According to r2SCAN, an O vacancy with added H near the interface of orthorhombic Hf0.5Zr0.5O2(100) on amorphous SiO2 (in o-Hf₀.₅Zr₀.₅O₂, 0.7 Å away from interface 1) (remark: one site in one model; not checked against measurements) has a binding energy (positive if bound) relative to interstitial H 6.2 Å into the orthorhombic Hf0.5Zr0.5O2 (Fermi level at the CBM of orthorhombic Hf0.5Zr0.5O2) of 0.71 eV.